Calculations on Mo$_{2}$Si in Fddd with r2SCAN yield a formation energy of -0.33 eV per atom.
With r2SCAN+rVV10, we obtain for BaTeO3 in P21/m a formation energy of -2.15 eV per atom.
Calculations on Cu$_{2}$In$_{2}$S$_{5}$Zn in C222$_{1}$ with r2SCAN yield a formation energy of -0.71 eV per atom.
Calculations on Hf$_{2}$NTi in Immm with r2SCAN yield a formation energy of -1.02 eV per atom.
With PBE0, we obtain for Lu$_{2}$O$_{4}$Ra in Cmcm a formation energy of -3.26 eV per atom.
Calculations on Co$_{5}$MgTi$_{4}$ in R$\bar{3}$m with r2SCAN yield a formation energy of -0.32 eV per atom.
With HSE06, we obtain for orthorhombic MgSiN2 in Pna21 a formation energy of -1.25 eV per atom.
Calculations on the lutetium zinc phosphide LuZn3P3 in P6_3/mmc, #194 with HSE06 yield a formation energy of -0.70 eV per atom.
Calculations on AsCdLaO in P4/nmm with r2SCAN yield a formation energy of -2.03 eV per atom.
Calculations on Ca$_{2}$O$_{6}$TiW in P2$_{1}$/c with r2SCAN+U yield a formation energy of -3.03 eV per atom.
With r2SCAN, we obtain for Ni$_{2}$O$_{6}$Sr$_{3}$ in I4/mmm a formation energy of -2.17 eV per atom.
Calculations on Ag$_{2}$S$_{3}$SeSiZn in Cm with r2SCAN+rVV10 yield a formation energy of -0.53 eV per atom.
With r2SCAN, we obtain for Zr8O3N in C2/m a formation energy of -1.78 eV per atom.
With r2SCAN, we obtain for BaRuSi in P4/nmm a formation energy of -0.62 eV per atom.
Calculations on Sr3Rh2 in Cmmm with r2SCAN yield a formation energy of -0.19 eV per atom.
With r2SCAN+U, we obtain for ilmenite-type CuVO3 in R-3 a formation energy of -1.80 eV per atom.
With r2SCAN, we obtain for N$_{2}$NaTa in R$\bar{3}$m a formation energy of -1.12 eV per atom.
With r2SCAN+U, we obtain for PbCu3Mg3Cd2V6O24 in P1 a formation energy of -2.14 eV per atom.
Calculations on Dy$_{3}$Te$_{2}$Tl in C2/m with r2SCAN yield a formation energy of -1.23 eV per atom.
Calculations on BaBiLaO$_{6}$Sr in P$\bar{1}$ with HSE06 yield a formation energy of -2.39 eV per atom.
With r2SCAN, we obtain for Nb$_{2}$O$_{6}$Sn in C2/c a formation energy of -2.60 eV per atom.
With r2SCAN+rVV10, we obtain for NbIBr2Cl in C2/m a formation energy of -1.07 eV per atom.
Calculations on Nb$_{4}$SiTe$_{4}$ in Pbam with r2SCAN+rVV10 yield a formation energy of -0.71 eV per atom.
With r2SCAN+D4, we obtain for Te$_{5}$Y$_{2}$ in Cmcm a formation energy of -1.21 eV per atom.
Calculations on Ag$_{2}$HfTe$_{3}$ in C2/m with r2SCAN+rVV10 yield a formation energy of -0.51 eV per atom.
Calculations on CoGa$_{2}$O$_{4}$ in Fd$\bar{3}$m with r2SCAN+U yield a formation energy of -1.96 eV per atom.
Calculations on Au$_{5}$Pd$_{7}$ in C2/m with r2SCAN+rVV10 yield a formation energy of -0.06 eV per atom.
With HSE06, we obtain for Ho2O2Se in P-3m1 a formation energy of -3.31 eV per atom.
Calculations on N$_{5}$ScTi$_{4}$ in Immm with r2SCAN yield a formation energy of -1.99 eV per atom.
Calculations on BiCHf$_{2}$ in P6$_{3}$/mmc with r2SCAN yield a formation energy of -0.67 eV per atom.
Calculations on CuSiTa in Pnma with r2SCAN yield a formation energy of -0.42 eV per atom.
Calculations on Al$_{2}$Ga$_{2}$O$_{9}$Sb$_{2}$ in Pbam with r2SCAN+U yield a formation energy of -2.35 eV per atom.